Computed values

compound  case  method  remark  transition-state energy relative to the gas-phase reactant [eV]
reaction Rh(acac)(cod)* → Rh(cod)* + acac* on Rh(111) precovered with 11.4 Al per nm²  1.57 nm² cell, acac: acetylacetonate, cod: 1,5-cyclooctadiene  rev-vdW-DF2  this method missed its lab check on clean surfaces' barriers; the layer has a lower arrangement that the search missed; the search may have missed a lower arrangement of the layer  -4.08